crystal & symmetry & case & method & remark & calculated band-gap energy [eV] & measured \\
\hline
Ru4Rh & P-3m1 & (10-10) face, 9.3 Å film & HSE06 & - & 0.0 & - \\
LaAs2 (lanthanum diarsenide) & P21/c & (001) face, 15.2 Å film & HISS+SOC & - & 0.7 & - \\
Na4AgCl5 & R-3m & - & HSE12 & - & 5.0 & - \\
hexagonal close-packed barium metal & - & (10-10) face, 3.8 Å film & HSE06 & - & 0.0 & bulk Ba (bcc, Im-3m): band gap 0 eV (a metal, no gap) \\
HfPd4Zn5 & P4/mmm & (110) face, 8.7 Å film & HISS & - & 0.0 & - \\
ZrMo2O8 & P-3m1 & - & rev-vdW-DF2 & - & 3.1 & - \\
CdHg2Zn2S5 & R3m & - & HSE06 & - & 1.3 & - \\
MgPt3 & Pm-3m & (111) face, 9.0 Å film & r²SCAN & - & 0.0 & - \\
HfTiSi & P-62m & (10-10) face, 18.0 Å film & HISS & - & 0.0 & - \\
SrPd2Sb & Pnma & (100) face, 3.9 Å film & r2SCAN+SOC & - & 0.0 & - \\
Ti2Ir3Sn2 & R3m & (11-20) face, 11.0 Å film & r2SCAN+SOC & - & 0.0 & - \\
MoAl & Fd-3m & (001) surface, 4.6 Å film & HSE06 & - & 0.0 & - \\
Ba2PbSc4O9 & R-3m & - & mBJ & - & 4.1 & - \\
Bi2Te2Se & P21/m & - & HSE12s & - & 0.7 & Bi2Te2Se (R-3m): band gap 0.3 eV \\
TiCrIrZn & F-43m & (110) face, 4.3 Å film & r²SCAN & doubtful & 0.0 & - \\
Ba2Mg2Au2Si3Ge & C2 & - & PBEsol & doubtful: it relaxed to a cell whose proportions differ from the given one's by over 8% & 0.0 & - \\
Lu3Au5 & P-62m & - & optB88-vdW & - & 0.0 & - \\
TaRhP & Pnma & (010) face, 5.6 Å film & rev-vdW-DF2 & - & 0.0 & bulk TaRhP (C37 (Co2Si type), Pnma): band gap 0 eV (a metal, no gap) \\
MoGe2 & P6222 & - & LAK & - & 0.2 & MoGe2 (phase not stated): band gap 0 eV (metallic, no gap) \\
GdSeO3Cl & Pnma & (010) face, 3.5 Å film & PBEsol+SOC & - & 2.6 & - \\
Sc3Rh2In3 & P-62m & (10-10) face, 12.8 Å film & rMS-RPBEl & - & 0.0 & - \\
Au3Cu2Ge & P4/mmm & (110) face, 4.4 Å film & r²SCAN & - & 0.0 & - \\
MgHfAs & Fmmm & - & BLYP & - & 0.0 & - \\
Pt5Ag6 & - & thin (100)-oriented layer, about 9 Å thick ({211} on the underlying cubic axes), with Pd for the outermost Pt & HSE06 & - & 0.0 & - \\
PdIn2 & Fm-3m & (111) face, 7.3 Å film & HISS & - & 0.0 & - \\
CsNa5Bi2 & P3m1 & (11-20) surface, 13.6 Å film & HSE06 & - & 0.2 & - \\
Sc5Sb4S & I4/mmm & (110) face, 11.4 Å film & optB88-vdW & - & 0.0 & - \\
Nb5CrMn4 & P4/mmm & - & HSE06 & - & 0.0 & - \\
Cd4TeS2Se & Cm & - & evGW@r2SCAN & - & 1.6 & - \\
SrCaPdGa & Amm2 & - & r2SCAN+SOC & - & 0.0 & - \\
Rh3Co4 & Imm2 & - & HSE06 & - & 0.0 & - \\
LaCuGa6 & P4/mmm & - & r²SCAN & - & 0.0 & - \\